First-principles data

formula & symmetry & case & theory & remark & formation energy [eV per atom] & experimental value \\
\hline
Cs2CdSeSO6 & R-3m, No. 166 & R-3m chemical order, 100% hetero-pairs & LDA & doubtful: it includes the strain energy of another functional's geometry & -1.57 & - \\
LaPrCF & R3m & - & SevenNet-l3i5 (machine-learned potential) & - & -1.49 & - \\
SnCuO2 & P4mm, No. 99 & - & LDA & - & -1.01 & - \\
ScGeBi3S7 & P3m1, No. 156 & - & r2SCAN+rVV10 & - & -0.77 & - \\
Sr2ZrRuO6 & P4/mmm, No. 123 & - & PBE & - & -2.48 & - \\
MgLaScO4 & I4mm, No. 107 & - & PBEsol & - & -3.07 & - \\
SrZrO3 (strontium zirconium oxide) & P4/mbm, No. 127 & - & PBEsol & - & -3.40 & SrZrO3 (Pnma): formation enthalpy -1767.3 kJ/mol, or -3.6634 eV/atom (298 K) \\
PbZnSiSe4 & I-4 & - & PET-MAD-S 1.6+D3(BJ) (machine-learned potential) & - & -0.51 & - \\
HfPtS4 & P2/m, No. 10 & - & PET-OMat-S+D3(BJ) (machine-learned potential) & - & -1.01 & - \\
ordered Si1.5Ge0.5C & P3m1, No. 156 & - & r2SCAN & - & 0.08 & - \\
GeSi2N4 & Pm, No. 6 & - & PBEsol & - & -0.89 & - \\
HgPbSe2 & P4/mmm & - & PET-MAD-S 1.6 (machine-learned potential) & - & -0.37 & - \\